Simulation summary

Q: What does r2SCAN give for a neutral O monovacancy (VO) in cubic Ba7 Hf4 K1 O24 Ta4 (P-43m)?
A: The change in total cell magnetization due to one vacancy is 0.00 Bohr magnetons.

Q: What does r2SCAN give for a neutral Ru vacancy in RuP2O6 (C2/c)?
A: The change in total cell magnetization due to one vacancy is 2 Bohr magnetons.

Task: estimate the r2SCAN result for a neutral Ga monovacancy (VGa) in tetragonal Fe1 Ga1 N2 (I-42d).
Answer: change in total cell magnetization due to one vacancy 3 Bohr magnetons

Q: What does PBEsol give for a neutral N monovacancy (VN) in rhombohedral La1 Mo1 N3 (R3c)?
A: The change in total cell magnetization due to one vacancy is 0.00 Bohr magnetons.

Task: estimate the r2SCAN result for a neutral N monovacancy (VN) in cubic N8 Ti7 W1 (P-43m).
Answer: change in total cell magnetization due to one vacancy 0.00 Bohr magnetons

Task: estimate the r²SCAN+rVV10 result for a neutral Te vacancy in SmAgTe2 (P3m1) (remark: 4f moments left out).
Answer: change in total cell magnetization due to one vacancy 0.00 Bohr magnetons

Q: What does PBEsol give for a neutral N monovacancy (VN) in orthorhombic N14 Re7 Zr2 (C222_1)?
A: The change in total cell magnetization due to one vacancy is 0.00 Bohr magnetons.

Q: What does r2SCAN give for a neutral O monovacancy (VO) in LiNbO3-type ZnGeO3?
A: The change in total cell magnetization due to one vacancy is 0.00 Bohr magnetons.

Task: estimate the r2SCAN result for a neutral O monovacancy (VO) in trigonal Hf1 O6 Sr1 Te1 (P312).
Answer: change in total cell magnetization due to one vacancy 0.00 Bohr magnetons

Task: estimate the r2SCAN result for a neutral Se monovacancy (VSe) in triclinic Ca1 Mo3 Se4 (P-1).
Answer: change in total cell magnetization due to one vacancy 0.00 Bohr magnetons

Task: estimate the r²SCAN+rVV10 result for a neutral Te monovacancy (VTe) in rhombohedral Ba6 Bi3 K1 Sr1 Te3 (R3).
Answer: change in total cell magnetization due to one vacancy 0.00 Bohr magnetons

Q: What does r2SCAN give for a neutral O monovacancy (VO) in Y2Os2O7 pyrochlore?
A: The change in total cell magnetization due to one vacancy is 0.00 Bohr magnetons.

Q: What does r²SCAN+U give for a neutral O monovacancy (VO) in monoclinic Ca3 Mn2 O14 Si4 (C2/c)?
A: The change in total cell magnetization due to one vacancy is 2 Bohr magnetons.

Task: estimate the r2SCAN result for a neutral N monovacancy (VN) in monoclinic N16 Sn1 Zr11 (Pm).
Answer: change in total cell magnetization due to one vacancy 0.00 Bohr magnetons

Q: What does r²SCAN+rVV10 give for a neutral S monovacancy (VS) in monoclinic Al1 As2 Ca3 Li1 S2 (P2_1/c)?
A: The change in total cell magnetization due to one vacancy is 0.00 Bohr magnetons.

Q: What does r2SCAN give for a neutral N monovacancy (VN) in triclinic Ag1 Ge20 N40 Zn19 (P1)?
A: The change in total cell magnetization due to one vacancy is -1 Bohr magnetons.